First-principles data

[r²SCAN] Fe₃NbTa₂ (P4/mmm, no. 123): elastic modulus c11 = 310 GPa, elastic modulus c12 = 144 GPa, elastic modulus c13 = 142 GPa, elastic modulus c33 = 311 GPa, elastic modulus c44 = 70.3 GPa, elastic modulus c66 = 70.5 GPa